Computed values

crystal  method  remark  electron barrier height [eV]  hole barrier height [eV]
WSi2 (110)/monolayer MoSSe (Se side down) contact  r2SCAN+rVV10 with HSE06 band edges  this method failed a lab check: a barrier's change between two contacts, against spectra  0.699  1.25
Pnma SrNbO3(010) on I41/a SrWO4(001)  r2SCAN+rVV10 with HSE06 band edges  this method failed a lab check: a barrier's change between two metals on one substrate  0.818  5.13
Ag (110) [Fm-3m] on a ZrGeTe4 (010) [Cmc2_1] substrate  r2SCAN+rVV10 with HSE06 band edges  this method failed a lab check: a barrier's change between two metals on one substrate  0.502  0.136
Ge (001) contacted by Be  r2SCAN with HSE06 band edges  -  0.684  -0.0310